With rev-vdW-DF2, we obtain for the band of the O-H stretch of weakly hydrogen-bonded OH bonded to Si (the 3rd highest in wavenumber of 3 such; one mode per cell) at the reacting site after the step Zr-O-H* + HfCl4 → Zr-O-HfCl3* + HCl (earlier: ZrCl4 binds at O-H and loses Cl as HCl, then H2O replaces the grafted group's Cl with OH, releasing HCl (three times)) on α-cristobalite SiO2(101) with 4.9 single silanols per nm² (1.6 nm² cell) (remark: the product may have lower forms) a mean length of the stretching bonds of 0.983 Å.
With rev-vdW-DF2, we obtain for the band of the symmetric C-H stretch of CH3 bonded to N (one mode per cell) at the reacting site after the step SiMe3(NMe2) → SiMe3* + NMe2* on uncovered (110) face of molybdenum (1.1 nm² cell) (remark: the product may have lower forms) a mean length of the stretching bonds of 1.112 Å.
Calculations on the band of the C-H stretch of CH bonded to two C and Rh (the higher in wavenumber of 2 such; 4 modes per cell) at the reacting site after the step RuCp2 → Ru(C5H5)* + C5H5* on uncovered (111) face of rhodium (1.0 nm² cell) with rev-vdW-DF2 (remark: the product may have lower forms) yield a mean length of the stretching bonds of 1.093 Å.
Calculations on the band of the Al-N stretch of N bonded to Al and two C (mixed with the symmetric N-C stretch of CH3 bonded to N; one mode per cell) at the reacting site after the step SiMe3(NMe2) → SiMe3* + NMe2* on uncovered (111) face of aluminum (1.1 nm² cell) with r²SCAN+rVV10 (remark: the product may have lower forms) yield a mean length of the stretching bonds of 1.845 Å, a Cartesian force constant between the bond's two atoms (along the bond) of 14.0 eV/Å² and a share of the named motion in the band of 62 %.
Calculations on the band of the O-H stretch of OH bonded to two Al (the lower in wavenumber of 2 such; 2 modes per cell) at the reacting site before the step O-H* + HfBr4 → O-HfBr3* + HBr on hydroxylated α-Al2O3(0001), with 15.3 bridging OH per nm² (1.4 nm² cell) with r²SCAN+rVV10 yield a mean length of the stretching bonds of 0.961 Å and a Cartesian force constant between the bond's two atoms (along the bond) of 49.2 eV/Å².
With rev-vdW-DF2, we obtain for the band of the Si-H stretch of SiH bonded to Ge and two Si (one mode per cell) beside the reacting site before the step SiH3CH3(g) → SiH2CH3* + H* (at two bonded surface atoms (bare Ge and bare Ge)) on otherwise H-terminated Si(110) (1.3 nm² cell) a mean length of the stretching bonds of 1.511 Å.
Calculations on the band of the antisymmetric Si-O stretch of O bonded to two Si (one mode per cell) at the reacting site after the step O-H* + SiMe3(NMe2) → O-SiMe3* + HNMe2 on Si0.5Ge0.5(100) bearing OH at the Si end and H at the Ge end of each dimer, zigzagging along the dimer row (1.2 nm² cell) with rev-vdW-DF2 (remark: one random arrangement of the alloy; the product may have lower forms) yield a mean length of the stretching bonds of 1.655 Å.
With rev-vdW-DF2, we obtain for the band of the N-H stretch of NH bonded to two Si (5 modes per cell) at the reacting site before the step N-H* + HfCl4 → N-HfCl3* + HCl on β-Si3N4(10-10) with 4.5 NH2/nm² and 4.5 NH/nm² (1.3 nm² cell) a mean length of the stretching bonds of 1.023 Å.